Calculated properties

Sr2RuPdN (P4/mmm, tetragonal); r2SCAN; ratio of absorption cross-section to particle volume for a small sphere suspended in water at wavelengths of 400 to 700 nm 31 μm²/μm³; ratio of absorption cross-section to particle volume for a small sphere suspended in water at wavelengths of 700 to 1350 nm 8.1 μm²/μm³
Ag2Ta2O7 (Fd-3m, cubic); r2SCAN; minimum tantalum–oxygen bond distance d_min 1.97 Å; minimum silver–oxygen bond distance d_min 2.25 Å